Within MACE-MPA-0 (machine-learned potential), ScInGa2O6 (R3) (+2.25% biaxial strain in the (0001) plane, other dimensions held) is found to have a strain energy of 14.44 meV per atom and a half-trace of the in-plane stress tensor (compression negative) of 8.701 GPa.
Within r²SCAN, monoclinic Pb3SSe2 (C2/m) ((001) in-plane biaxial strain of +3.6%) is found to have a cell volume per atom of 29.4 Å³ per atom.